Calculated properties

## shorted metal-ferroelectric-metal structure of Pca2_1 Hf0.5Zr0.5O2(001) with Ti-terminated TiN(111) as top and bottom electrodes, 8 cation planes thick, ordered alloy, rock-salt TiN strained to fit the film, single domain, polarization counted from cubic fluorite, with Si in place of all the outermost cations at its top interface, polarized toward the top interface
TASK on r2SCAN+rVV10 geometries results
remark: not checked against measurements; an interface reacted; the reference film became distorted at an interface
change in conduction band offset at the top electrode relative to the stoichiometric interface: 0.04 eV

## (001)-oriented polar orthorhombic HfO2 (space group Pca2_1) between short-circuited (110)-oriented tungsten electrodes, 8 cation planes thick, bcc W strained to fit the film, abrupt single-domain model, polarization counted from cubic fluorite, with 1/2 O added and 1/2 H added for each outermost cation at its top interface, polarized toward the top interface
r2SCAN+rVV10 results
remark: not checked against measurements
change in conduction band offset at the top electrode relative to the stoichiometric interface: -0.29 eV

## (001)-oriented polar orthorhombic ZrO2 (space group Pca2_1) between short-circuited (110)-oriented molybdenum electrodes, 8-cation-layer film, bcc Mo coherently strained to the film, atomically sharp interfaces, monodomain, polarization referenced to cubic fluorite, top interface: −1/2 O and +1/2 N per outermost cation, polarization toward the top interface
RPBE on r2SCAN+rVV10 geometries results
remark: not checked against measurements
change in conduction band offset at the top electrode relative to the stoichiometric interface: -0.68 eV

## polar Pca2_1 Hf0.5Zr0.5O2(001) slab between two RuAl(110) electrodes held at the same potential, 8 cation planes thick, ordered alloy, CsCl-type RuAl strained to fit the film, abrupt single-domain model, polarization counted from cubic fluorite, with 1 O added for each outermost cation at its top interface, polarized away from the top interface
TASK on r2SCAN+rVV10 geometries results
remark: not checked against measurements; an electrode reconstructed
change in conduction band offset at the top electrode relative to the stoichiometric interface: 0.10 eV

## a shorted capacitor of polar (Pca21) HfO2 (001) between Ti-ended TiN(111) electrodes, 8 cation planes thick, rock-salt TiN strained to fit the film, abrupt single-domain model, polarization counted from cubic fluorite, with 1/2 O removed and 1/2 F added for each outermost cation at its top interface, polarized toward the top interface
RPBE on r2SCAN+rVV10 geometries results
remark: not checked against measurements
change in conduction band offset at the top electrode relative to the stoichiometric interface: -0.28 eV

## a shorted capacitor of polar (Pca21) Hf0.5Zr0.5O2 (001) between W(110) electrodes, 8 cation planes thick, ordered alloy, bcc W strained to fit the film, abrupt single-domain model, polarization counted from cubic fluorite, with W in place of all the outermost cations and 1 O added for each outermost cation at its top interface, polarized away from the top interface
RPBE on r2SCAN+rVV10 geometries results
remark: not checked against measurements; the film became distorted at an interface
change in conduction band offset at the top electrode relative to the stoichiometric interface: 0.83 eV

## short-circuited Pt(111)/wurtzite AlN(0001)/Pt(111) capacitor, 8 cation planes thick, fcc Pt strained to fit the film, single domain, with 1/3 F added for each outermost cation at its top interface, polarized toward the top interface
RPBE on r2SCAN+rVV10 geometries results
remark: not checked against measurements; an electrode reconstructed; an electrode reconstructed in the reference capacitor
change in conduction band offset at the top electrode relative to the stoichiometric interface: -0.55 eV

## Pca2_1 Hf0.5Zr0.5O2(111) ferroelectric capacitor with Ir(111) electrodes under short-circuit boundary conditions, 6 cation planes thick, ordered alloy, fcc Ir strained to fit the film, abrupt single-domain model, polarization counted from cubic fluorite, with 1/2 O added for each outermost cation at its top interface, polarized toward the top interface
TASK on r2SCAN+rVV10 geometries results
remark: not checked against measurements
change in conduction band offset at the top electrode relative to the stoichiometric interface: 0.43 eV

## a shorted capacitor of polar (Pca21) Hf0.5Zr0.5O2 (001) between Mo(110) electrodes, 8 cation planes thick, ordered alloy, bcc Mo strained to fit the film, abrupt single-domain model, polarization counted from cubic fluorite, with Nb in place of all the outermost cations and 1/2 O added for each outermost cation at its top interface, polarized toward the top interface
r2SCAN+rVV10 results
remark: not checked against measurements
change in conduction band offset at the top electrode relative to the stoichiometric interface: 0.26 eV

## a shorted capacitor of polar (Pca21) Hf0.5Zr0.5O2 (001) between O-ended RuO2(100) electrodes, 8 cation planes thick, ordered alloy, rutile RuO2 strained to fit the film, abrupt single-domain model, polarization counted from cubic fluorite, with 1/2 O removed and 1/2 N added for each outermost cation at its top interface, polarized toward the top interface
LDA on r2SCAN+rVV10 geometries results
remark: not checked against measurements; an electrode reconstructed; the film became distorted at an interface; sensitive to spin in the reference capacitor; the reference film became distorted at an interface
change in conduction band offset at the top electrode relative to the stoichiometric interface: -0.14 eV

## (111)-oriented polar orthorhombic HfO2 (space group Pca2_1) between short-circuited (0001)-oriented ruthenium electrodes, 6 cation planes thick, hcp Ru strained to fit the film, abrupt single-domain model, polarization counted from cubic fluorite, with 1/2 O added and 1/2 H added for each outermost cation at its top interface, polarized away from the top interface
RPBE on r2SCAN+rVV10 geometries results
remark: not checked against measurements
change in conduction band offset at the top electrode relative to the stoichiometric interface: 0.40 eV

## (111)-oriented polar orthorhombic ZrO2 (space group Pca2_1) between short-circuited (0001)-oriented ruthenium electrodes, 6 cation planes thick, hcp Ru strained to fit the film, abrupt single-domain model, polarization counted from cubic fluorite, with 1/2 O removed and 1/2 N added for each outermost cation at its top interface, polarized toward the top interface
PBEsol on r2SCAN+rVV10 geometries results
remark: not checked against measurements
change in conduction band offset at the top electrode relative to the stoichiometric interface: -0.35 eV

## (001)-oriented polar orthorhombic ZrO2 (space group Pca2_1) between short-circuited (110)-oriented tungsten electrodes, 8 cation planes thick, bcc W strained to fit the film, abrupt single-domain model, polarization counted from cubic fluorite, with 1 O added for each outermost cation at its top interface, polarized toward the top interface
LDA on r2SCAN+rVV10 geometries results
remark: not checked against measurements
change in conduction band offset at the top electrode relative to the stoichiometric interface: -0.54 eV